DFT results

## RbKNaSb [P-3m1, trigonal], (10-10) surface plane, thickness t = 4.9 Å
r²SCAN results
E_vac − E_VBM: 1.8 eV